First-principles data

compound; space group; method; remark; result
Ti₂MoCo; Fm3̄m, no. 225; r²SCAN; metallic, and in good metals electrons carry most of the heat; "Pugh's ductility index (B/G) 2.28; longitudinal wave velocity 6.08 km s⁻¹; shear sound velocity 3.20 km s⁻¹; mean sound velocity vm 3.58 km s⁻¹; Debye temperature TD 440 K; κL,min 1.2 W/(m·K)"
MgPdZn; Imma, no. 74; r²SCAN; -; compression modulus 107 GPa
SrScRuO₆; P312, no. 149; r²SCAN; -; "shortest Ru–O distance 1.88 Å; shortest Sc–O distance 2.08 Å; shortest Sr–O distance 2.52 Å"
C₁₅H₁₈O₂S; P2₁, no. 4; r2SCAN+rVV10; -; E(VB) − E(VB−1) 0.09 eV